Calculated properties

amorphous SiO2, reaction Si-O + CH3OH → Si-OCH3 + H-O of one molecule with one Si-O bond, at one 1.62 Å bond picked as typical, with the attacked Si bonded to 4 O, and the leaving O to 2 Si at an angle of 142° to the bond, at the transition state
functional: r²SCAN+rVV10
remark: a learned potential made the glass
Bader charge of the attacked Si: 3.25 e
Bader charge of the leaving O: -1.53 e
Bader charge of the molecule's O: -1.35 e
Bader charge of the transferred H: 0.64 e

amorphous organosilicate dielectric (SiCOH) averaging 0.67 methyl groups per silicon atom (simulated as Si<sub>27</sub>C<sub>18</sub>O<sub>45</sub>H<sub>54</sub>), reaction Si-CH3 + HBr → Si-Br + CH4 of one molecule with one Si-CH3 bond, saddle-point configuration for scission of one 1.85 Å bond selected as typical, 3 O and 1 C on the attacked Si, 3 H and 1 Si on the outgoing C, whose other bonds start at 108°, 112° and 113° to it
functional: r²SCAN+rVV10
remark: the glass is a bond-switching model; a higher saddle may lie on the way
Bader charge of the attacked Si: 3.20 e
Bader charge of the leaving C: -0.57 e
Bader charge of the molecule's Br: -0.78 e
Bader charge of the transferred H: 0.16 e

Si<sub>44</sub>O<sub>66</sub> model of amorphous SiOₓ with x = 1.5, reaction Si-Si + H2O → Si-OH + H-Si of one molecule with one Si-Si bond, at one 2.42 Å bond picked for a low transition state and for a low product, with the attacked Si bonded to 2 O and 2 Si, and the leaving Si to 2 O and 2 Si at angles of 102°, 111° and 117° to the bond, in the product
functional: r²SCAN+rVV10
remark: the glass is a bond-switching model
Bader charge of the attacked Si: 2.44 e
Bader charge of the leaving Si: 2.34 e
Bader charge of the molecule's O: -1.50 e
Bader charge of the transferred H: -0.67 e

amorphous silicon oxycarbide with 9% C and no H (modelled as Si42C10O64), reaction Si-C + NH3 → Si-NH2 + H-C of one molecule with one Si-C bond, at one 1.89 Å bond picked as typical, with the attacked Si bonded to 3 O and 1 C, and the leaving C to 4 Si at angles of 107°, 114° and 117° to the bond, in the product
functional: r²SCAN+rVV10
remark: the glass is a bond-switching model
Bader charge of the attacked Si: 3.20 e
Bader charge of the leaving C: -2.15 e
Bader charge of the molecule's N: -1.66 e
Bader charge of the transferred H: 0.04 e

fluorosilicate glass (SiOF) with 7% F (modelled as Si36F8O68), reaction Si-F + H2 → Si-H + HF of one molecule with one Si-F bond, at one 1.59 Å bond picked as typical, with the attacked Si bonded to 1 F and 3 O, and the leaving F to 1 Si, in the product
functional: r²SCAN+rVV10
remark: the glass is a bond-switching model
Bader charge of the attacked Si: 3.12 e
Bader charge of the molecule's attacking H: -0.65 e

amorphous SiO2 with one OH group to six Si (modelled as Si36O75H6), reaction Si-OH + H2O → Si-OH + H2O of one molecule with one Si-OH bond, at one 1.61 Å bond picked as typical, with the attacked Si bonded to 4 O, and the leaving O to 1 H and 1 Si at an angle of 127° to the bond, in the product
functional: r²SCAN+rVV10
remark: the glass is a bond-switching model
Bader charge of the attacked Si: 3.26 e
Bader charge of the molecule's O: -1.48 e

methylated silica glass (SiCOH) with three Si atoms per methyl group (simulation cell Si<sub>30</sub>C<sub>10</sub>O<sub>55</sub>H<sub>30</sub>), reaction Si-CH3 + H2O → Si-OH + CH4 of one molecule with one Si-CH3 bond, at one 1.83 Å bond picked as typical, with the attacked Si bonded to O at 1.61, O at 1.62, O at 1.64 and C at 1.83 Å, and the leaving C to 3 H and 1 Si at angles of 110°, 111° and 112° to the bond, before the molecule comes
functional: r²SCAN+rVV10
remark: the glass is a bond-switching model
Bader charge of the attacked Si: 3.16 e
Bader charge of the leaving C: -0.74 e

amorphous Si<sub>40</sub>C<sub>44</sub>H<sub>60</sub> (SiC:H, [H] = 42 at.%), reaction Si-C + NH3 → Si-NH2 + H-C of one molecule with one Si-C bond, at one 1.92 Å bond picked for a low transition state, with the attacked Si bonded to 1 H and 3 C, and the leaving C to 4 Si at angles of 82°, 110° and 130° to the bond, in the product
functional: r²SCAN+rVV10
remark: the glass is a bond-switching model; the molecule falls apart with no barrier
Bader charge of the attacked Si: 2.84 e
Bader charge of the leaving C: -2.15 e
Bader charge of the molecule's N: -1.59 e
Bader charge of the transferred H: 0.14 e

a-Si<sub>2</sub>N<sub>2</sub>O, reaction Si-N + NH3 → Si-NH2 + H-N of one molecule with one Si-N bond, at one 1.69 Å bond picked as typical, with the attacked Si bonded to 1 O and 3 N, and the leaving N to 3 Si at angles of 90° and 156° to the bond, at the transition state
functional: r²SCAN+rVV10
remark: a learned potential made the glass; the attacked bond doesn't fully break; a higher saddle may lie on the way
Bader charge of the attacked Si: 3.13 e
Bader charge of the leaving N: -2.14 e
Bader charge of the molecule's N: -1.57 e
Bader charge of the transferred H: 0.50 e

borophosphosilicate glass with three B and two P to 14 Si (modelled as Si28B6P4O75), reaction Si-O + HF → Si-F + H-O of one molecule with one Si-O bond, at one 1.61 Å bond picked as typical, with the attacked Si bonded to 4 O, and the leaving O to 2 Si at an angle of 137° to the bond, at the transition state
functional: r²SCAN+rVV10
remark: the glass is a bond-switching model; the highest of 2 saddles
Bader charge of the attacked Si: 3.27 e
Bader charge of the leaving O: -1.47 e
Bader charge of the molecule's F: -0.86 e
Bader charge of the transferred H: 0.66 e

a-Si<sub>4</sub>O<sub>5</sub>N<sub>2</sub>, reaction Si-O + H2O → Si-OH + H-O of one molecule with one Si-O bond, reactant complex, for one Si–O bond (1.65 Å, Si–O–Si angle 91°) chosen for a low-lying TS, with 2 O and 2 N around the attacked Si and 2 Si around the leaving O
functional: r²SCAN+rVV10
remark: a learned potential made the glass
Bader charge of the attacked Si: 3.19 e
Bader charge of the leaving O: -1.62 e
Bader charge of the molecule's O: -1.39 e
Bader charge of the transferred H: 0.65 e

Si<sub>30</sub>B<sub>8</sub>O<sub>72</sub> glass (a borosilicate with cation ratio B:Si = 4:15), reaction Si-O + HF → Si-F + H-O of one molecule with one Si-O bond, one typical scissile bond of 1.61 Å in the bare host, first coordination shell of the Si to be attacked: 4 O, of the leaving O: 2 Si subtending 148°
functional: r²SCAN+rVV10
remark: the glass is a bond-switching model
Bader charge of the attacked Si: 3.28 e
Bader charge of the leaving O: -1.64 e

low-k organosilicate glass (SiCOH) with a 1:1 CH3:Si ratio (Si<sub>22</sub>C<sub>22</sub>O<sub>33</sub>H<sub>66</sub> supercell), reaction Si-O + H2 → Si-H + H-O of one molecule with one Si-O bond, transition state of attack on Si bonded to 3 O and 1 C at one representative 1.63 Å bond, displacing O bonded to 2 Si at 148° to that bond
functional: r²SCAN+rVV10
remark: the glass is a bond-switching model
Bader charge of the attacked Si: 3.07 e
Bader charge of the leaving O: -1.53 e
Bader charge of the molecule's attacking H: -0.62 e
Bader charge of the transferred H: 0.56 e

hydrogenated amorphous silicon carbonitride (a-SiCN:H, 39 at.% H, Si<sub>36</sub>N<sub>22</sub>C<sub>28</sub>H<sub>54</sub> cell), reaction Si-C + HF → Si-F + H-C of one molecule with one Si-C bond, at one 1.87 Å bond picked for a low transition state, with the attacked Si bonded to 4 C, and the leaving C to 1 H and 3 Si at angles of 85°, 104° and 123° to the bond, before the molecule comes
functional: r²SCAN+rVV10
remark: the glass is a bond-switching model
Bader charge of the attacked Si: 2.68 e
Bader charge of the leaving C: -2.07 e

organosilicate glass (SiCOH) with 25% of its bridges as Si-CH<sub>2</sub>-Si (Si<sub>32</sub>C<sub>16</sub>O<sub>48</sub>H<sub>32</sub> model), reaction Si-O + H2 → Si-H + H-O of one molecule with one Si-O bond, after reaction at a typical 1.63 Å bond between the Si under attack (4 O neighbors) and the leaving O (2 Si neighbors, bond angle 144°)
functional: r²SCAN+rVV10
remark: the glass is a bond-switching model
Bader charge of the attacked Si: 3.13 e
Bader charge of the leaving O: -1.47 e
Bader charge of the molecule's attacking H: -0.67 e
Bader charge of the transferred H: 0.65 e

a-Al<sub>2</sub>SiO<sub>5</sub>, reaction Si-O + NH3 → Si-NH2 + H-O of one molecule with one Si-O bond, at one 1.57 Å bond picked as typical, with the attacked Si bonded to 4 O, and the leaving O to 1 Si and 1 Al at an angle of 162° to the bond, before the molecule comes
functional: r²SCAN+rVV10
remark: a learned potential made the glass
Bader charge of the attacked Si: 3.22 e
Bader charge of the leaving O: -1.64 e

amorphous SiOₓ with x = 1.75 (modelled as Si40O70), reaction Si-O + HF → Si-F + H-O of one molecule with one Si-O bond, at one 1.63 Å bond picked for a low transition state, with the attacked Si bonded to 4 O, and the leaving O to 2 Si at an angle of 119° to the bond, in the product
functional: r²SCAN+rVV10
remark: the glass is a bond-switching model; the attacked bond doesn't fully break
Bader charge of the attacked Si: 3.28 e
Bader charge of the leaving O: -1.53 e
Bader charge of the molecule's F: -0.86 e
Bader charge of the transferred H: 0.70 e

amorphous Si:H at 10 at.% H concentration (cell composition H<sub>12</sub>Si<sub>108</sub>), reaction Si-Si + HF → Si-F + H-Si of one molecule with one Si-Si bond, at one 2.45 Å bond picked for a low transition state, with the attacked Si bonded to 4 Si, and the leaving Si to 4 Si at angles of 102°, 114° and 118° to the bond, before the molecule comes
functional: r²SCAN+rVV10
remark: a learned potential made the glass
Bader charge of the attacked Si: -0.03 e
Bader charge of the leaving Si: 0.08 e

amorphous SiBCN with 8% H (modelled as Si28B24N54C8H10), reaction Si-C + NH3 → Si-NH2 + H-C of one molecule with one Si-C bond, at one 1.88 Å bond picked as typical, with the attacked Si bonded to 3 N and 1 C, and the leaving C to 1 B and 3 Si at angles of 77°, 99° and 115° to the bond, in the product
functional: r²SCAN+rVV10
remark: the glass is a bond-switching model
Bader charge of the attacked Si: 3.12 e
Bader charge of the leaving C: -2.04 e
Bader charge of the molecule's N: -1.66 e
Bader charge of the transferred H: 0.05 e

silicon-rich amorphous SiN:H containing 13 at.% hydrogen (modeled as Si<sub>52</sub>N<sub>56</sub>H<sub>16</sub>), reaction Si-Si + H2O → Si-OH + H-Si of one molecule with one Si-Si bond, at one 2.58 Å bond picked as typical, with the attacked Si bonded to 3 N and 1 Si, and the leaving Si to 3 N and 1 Si at angles of 100°, 117° and 123° to the bond, with the molecule beside it, before it reacts
functional: r²SCAN+rVV10
remark: the glass is a bond-switching model
Bader charge of the attacked Si: 2.24 e
Bader charge of the leaving Si: 2.31 e
Bader charge of the molecule's O: -1.36 e
Bader charge of the transferred H: 0.64 e

a-Zn<sub>2</sub>SiO<sub>4</sub>, reaction Si-O + H2O → Si-OH + H-O of one molecule with one Si-O bond, at one 1.62 Å bond picked as typical, with the attacked Si bonded to 4 O, and the leaving O to 1 Si and 2 Zn at angles of 120° and 141° to the bond, in the product
functional: r²SCAN+rVV10
remark: a learned potential made the glass; other bonds change too; the attacked bond doesn't fully break
Bader charge of the attacked Si: 3.26 e
Bader charge of the leaving O: -1.49 e
Bader charge of the molecule's O: -1.36 e
Bader charge of the transferred H: 0.68 e

a-SiOCN (11 at.% H, Si<sub>40</sub>O<sub>40</sub>N<sub>18</sub>C<sub>10</sub>H<sub>14</sub> supercell), reaction Si-C + H2 → Si-H + H-C of one molecule with one Si-C bond, at one 1.99 Å bond picked for a low transition state, with the attacked Si bonded to 2 O, 1 N and 1 C, and the leaving C to 4 Si at angles of 101°, 109° and 119° to the bond, at the transition state
functional: r²SCAN+rVV10
remark: the glass is a bond-switching model; other bonds change too
Bader charge of the attacked Si: 3.12 e
Bader charge of the leaving C: -2.58 e
Bader charge of the molecule's attacking H: -0.13 e
Bader charge of the transferred H: -0.04 e

phosphosilicate glass with one P to eight Si (modelled as Si32P4O74), reaction Si-O + HBr → Si-Br + H-O of one molecule with one Si-O bond, at one 1.62 Å bond picked as typical, with the attacked Si bonded to 4 O, and the leaving O to 2 Si at an angle of 148° to the bond, at the transition state
functional: r²SCAN+rVV10
remark: the glass is a bond-switching model
Bader charge of the attacked Si: 3.19 e
Bader charge of the leaving O: -1.54 e
Bader charge of the molecule's Br: -0.63 e
Bader charge of the transferred H: 0.62 e

hydrogenated amorphous silicon nitride (a-SiN:H, 20 at.% H, Si<sub>44</sub>N<sub>62</sub>H<sub>26</sub> supercell), reaction Si-H + H2O → Si-OH + H2 of one molecule with one Si-H bond, at one 1.47 Å bond picked as typical, with the attacked Si bonded to 1 H and 3 N, and the leaving H to 1 Si, at the transition state
functional: r²SCAN+rVV10
remark: the glass is a bond-switching model
Bader charge of the attacked Si: 3.06 e
Bader charge of the leaving H: -0.50 e
Bader charge of the molecule's O: -1.38 e
Bader charge of the transferred H: 0.43 e